formula & method & breaking Mo-N bond distance at the TS [Å] & transition-state imaginary-mode wavenumber with immobile slab atoms, sign dropped [cm⁻¹] & net Bader charge on the adsorbate in the activated complex [e] & change in forward activation energy on including zero-point energy [eV] \\
\hline
Mo(NH3)P(PF3)2* dissociation to MoP(PF3)2* + NH3* on β-Mo2N(001) (Mo/N termination) & rev-vdW-DF2 & 2.70 & 164 & -0.97 & -0.06 \\